First-principles data

Calculations on Cu₃Si₂ (space group C2/m, #12) (lattice fixed to that of Cu₃Ga₂) with PBEsol yield a computed energy band gap of 0.00 eV. Calculations on SrBa₂SeO₆ (space group Fm-3m, #225) with PBEsol yield a K_0 of 116 GPa. With HISS, we obtain for TaLi₇O₆ (space group R3, #146) a computed energy band gap of 6.97 eV. With PBEsol+DMFT, we obtain for Ni₅AsTe₂ (space group I4/mmm, #139) a maximum PM-phase persistent d-shell moment of 0.094 Bohr magnetons, a largest unscreened (instantaneous) d-shell local moment of 0.993 Bohr magnetons and a QP mass enhancement of 1.390.